monoclinic CsRbC2N2 (Pc, #7), 2:2 superlattice by HSE06 => onset of the high-absorption region (α ≥ 10/μm) 7.480 eV, reflectivity at 589 nm 4.803 %, refractive index at a wavelength of 589 nm 1.561, k at 589 nm 0.000, refractive index at a wavelength of 193 nm 1.778, k at 193 nm 0.000
tetragonal Zn2TeSe (I-42d, #122) by PBEsol => orientationally averaged effective hole mass (harmonic average) 0.226 m_0
hexagonal MgAu2Al (P63/mmc, #194) by WC => mean density of states in a window of roughly ±0.4 eV centred on EF 0.218 states/eV per atom
tetragonal Cr2Mn3In (P4/mmm, #123) by r2SCAN => volume 12.3 Å3/atom